First-principles data

When the band of the N-H stretch of NH bonded to N and Ru (one mode per cell) at the reacting site after the step O-Ru(EtCp)* + N2H4 → O-Ru(NHNH2)* + EtCpH (earlier: Ru(EtCp)(dmpd) binds at O-H and loses dmpd as Hdmpd; dmpd = 2,4-dimethylpentadienyl) on α-cristobalite SiO2(101) surface with 4.9 single silanol groups per nm² (supercell cross-section 1.6 nm²) is calculated with GGA-PBEsol (remark: not checked against measurements; the product may have lower forms), the IIR per cell (E ⊥ surface) is 3.2 km/mol.